1. cubic perovskite TiSrO3, -1% uniaxial strain parallel to [001]: LDA computed lowest direct bandgap 2.155 eV; vs experiment: unstrained TiSrO3 (Pm-3m): smallest direct gap 3.74 eV (photoelectrolysis quantum efficiency)